First-principles data

Q: What does r²SCAN+SOC give for Nb4WCN4 in P3m1?
A: The density of states within about 0.4 eV of the Fermi level is 0.206 states/eV per atom.

Task: estimate the DFT (LDA) result for a La dopant on an Y site in FeB-type YNi in Pnma (1 out of 16).
Answer: density of states within about 0.4 eV of the Fermi level 0.764 states/eV per atom

Task: estimate the DFT-PBE result for rhombohedral AlIn₃Ga₄As₈ in R3m (remark: doubtful: it includes the strain energy of another functional's geometry).
Answer: formation energy -0.3 eV per atom

Q: What does DFT (LDA) give for a free-standing 2D crystal of rhombohedral InGaSSe in R3m (2-layer slab) (remark: doubtful)?
A: The electron affinity is 4.7 eV.